r2SCAN+rVV10 run on GaN(10-10), with one F on each top Ga and one H on each top N, surface F atom (bonded to Ga, and to Mo of the adsorbate; level with the adsorbate-free surface's top heavy atom) beside reacted MoO2Cl2 (turned into Cl2FMoO2 (with F from the slab, on F and Ga)), at a coverage of 1.01/nm² (remark: other products may be lower) finished: bond length F-Ga = 1.80 Å, bond length F-Mo (to the adsorbate) = 2.47 Å